DFT results

HSEsol predicts that Pt₂Ni(001) (I4/mmm, tetragonal) (22.0 Å thick film) (remark: doubtful: it includes the strain energy of another functional's geometry) has a surface energy of 2.05 J/m2. LDA gives TiCu₂(101̄0) (P6/mmm, hexagonal) (14.5 Å thick film) (remark: doubtful: it includes the strain energy of another functional's geometry) a surface energy of 2.51 J/m2. MS1 predicts that TiNiAl₂(110) (P4/mmm, tetragonal) (6.0 Å thick film) (remark: doubtful: it includes the strain energy of another functional's geometry) has a surface energy of 1.92 J/m2. PBEsol gives the (11-20) surface of Hf2ZrVN4 (R3m) (6.3 Å film) a surface energy of 2.74 J/m2. LDA predicts that the (010) surface of Cs2Ge3Te5 (C2/m) (4.3 Å film) (remark: doubtful: it includes the strain energy of another functional's geometry) has a surface energy of 0.25 J/m2. LDA gives YScInN₃(010) (Pmmn, orthorhombic) (7.1 Å thick film) (remark: doubtful: it includes the strain energy of another functional's geometry) a surface energy of 1.19 J/m2. HSE06 predicts that RhPd₅(110) (P4/mmm, tetragonal) (3.9 Å thick film) (remark: doubtful: it includes the strain energy of another functional's geometry) has a surface energy of 1.65 J/m2. HSE06 gives ordered Ga₀.₂Al₀.₈As(100) (I4̄m2, tetragonal) (4.0 Å thick film) a surface energy of 0.63 J/m2. PET-MAD-S 1.6 (machine-learned potential) predicts that RuRh₂(112̄0) (P3̄m1, trigonal) (5.3 Å thick film) has a surface energy of 2.88 J/m2. MS-PBEl gives CaCu₂Al₂(100) (P4/nmm, tetragonal) (4.1 Å thick film) (remark: doubtful: it includes the strain energy of another functional's geometry) a surface energy of 1.12 J/m2. PBEsol gives PrAlH₆(112̄0) (R3̄m, rhombohedral) (6.3 Å thick film) a surface energy of 0.57 J/m2. r2SCAN+D3(BJ)-ATM gives HfNbTi₂C₄(010) (Cm, monoclinic) (4.7 Å thick film) a surface energy of 4.05 J/m2. r2SCAN+rVV10 gives Ni₃AgSn₃(010) (Cm, monoclinic) (6.1 Å thick film) (remark: doubtful: it includes the strain energy of another functional's geometry) a surface energy of 1.26 J/m2. PBEsol gives AuInSb(110) (F4̄3m, cubic) (7.1 Å thick film) a surface energy of 0.44 J/m2. HSE03 predicts that SrHgSn(112̄0) (P6₃mc, hexagonal) (4.9 Å thick film) (remark: doubtful: it includes the strain energy of another functional's geometry) has a surface energy of 0.70 J/m2. SevenNet-l3i5 (machine-learned potential) predicts that V₄Pd(100) (Fmmm, orthorhombic) (7.7 Å thick film) has a surface energy of 2.35 J/m2.